AlN (aluminum nitride), (Ca_Al–Y_Al) defect complex, charge +1, spin 1, about Cs symmetry, nucleus: N with 4 Al at 1.86 to 1.90 Å, 2.79 Å from the atom with the most spin, mean of 2 alike; DD-PBE0 on HSE06 geometries (remark: the sign means little, as η is near 1); ¹⁴N quadrupole coupling constant e²qQ/h: 0.14 MHz
GaN (gallium nitride), (Ca_Ga–Cd_Ga) defect complex, charge +1, spin 3/2, about C1 symmetry, nucleus: N with 2 Ga at 1.91 Å, 1 Cd at 2.16 Å and 1 Ca at 2.25 Å, 3.83 Å from the atom with the most spin; r2SCAN on HSE06 geometries (remark: a state with opposed spins is lower; the ground state is unsure); ¹⁴N quadrupole coupling constant e²qQ/h: 3.41 MHz; Voronoi atomic spin population ρ: 0.624 electrons
hafnon (hafnium silicate), (N_O–Si_Hf) defect complex, charge -2, spin 1/2, about C1 symmetry, nucleus: N with 2 Si at 1.65 to 1.68 Å and 1 Hf at 2.15 Å, part of the defect, 1.68 Å from the atom with the most spin; r2SCAN on HSE06 geometries (remark: the sign means little, as η is near 1); ¹⁴N quadrupole coupling constant e²qQ/h: -0.98 MHz
alpha-aluminum oxide, (Ca_Al–N_O) defect complex, charge +1, spin 1/2, about C1 symmetry, nucleus: N with 1 O at 1.42 Å, 2 Al at 1.88 to 1.90 Å and 1 Ca at 2.40 Å, part of the defect and with the most spin; r2SCAN on HSE06 geometries (remark: this charge is never the stable one); ¹⁴N quadrupole coupling constant e²qQ/h: -6.72 MHz; Voronoi atomic spin population ρ: 0.577 electrons
Si2N2O in Cmc21, Cr on Si's site, charge 0, spin 1, about C1 symmetry, nucleus: N with 2 Si at 1.71 to 1.72 Å and 1 Cr at 1.82 Å, 1.82 Å from the atom with the most spin; r2SCAN on HSE06 geometries; ¹⁴N quadrupole coupling constant e²qQ/h: -1.32 MHz; Voronoi atomic spin population ρ: 0.004 electrons
beta-silicon nitride in P63/m, point defect Hg_Si, charge 0, spin 1, about Cs symmetry, nucleus: N with 2 Si at 1.71 Å and 1 Hg at 2.16 Å, 3.15 Å from the atom with the most spin; r2SCAN on HSE06 geometries; ¹⁴N quadrupole coupling constant e²qQ/h: 3.68 MHz; Voronoi atomic spin population ρ: 0.472 electrons
BN in F-43m, Si on B's site next to a vacancy of N, charge 0, spin 1, about C3v symmetry, nucleus: N with 3 B at 1.55 to 1.57 Å and 1 Si at 1.85 Å, 1.85 Å from the atom with the most spin, mean of 3 alike; r2SCAN on HSE06 geometries; ¹⁴N quadrupole coupling constant e²qQ/h: -1.04 MHz; Voronoi atomic spin population ρ: 0.036 electrons